Computed values

amorphous TeO2, interstitial N, mean over sites
functional: DFT-r2SCAN
remark: the same calculation in HSE06 failed its lab check; a learned potential made the glass
(+1/0) thermodynamic transition level above the valence band edge: 1.31 eV
(0/−1) thermodynamic transition level above the valence band edge: 1.37 eV
(−1/−2) thermodynamic transition level above the valence band edge: 2.05 eV
(−2/−3) thermodynamic transition level above the valence band edge: 0.73 eV
(+1/−1) thermodynamic transition level above the valence band edge: 1.34 eV
(−1/−3) thermodynamic transition level above the valence band edge: 1.39 eV

amorphous Zr–O (33.3 at.% Zr and 66.7 at.% O), N_O, averaged over sites
functional: DFT-HSE06
remark: this method failed its lab check; a learned potential made the glass
(+1/0) thermodynamic transition level above the valence band edge: 2.67 eV
(+1/0) thermodynamic transition level below the conduction band edge: 2.54 eV
(0/−1) thermodynamic transition level above the valence band edge: 1.97 eV
(0/−1) thermodynamic transition level below the conduction band edge: 3.24 eV
(+1/−1) thermodynamic transition level above the valence band edge: 2.32 eV
(+1/−1) thermodynamic transition level below the conduction band edge: 2.89 eV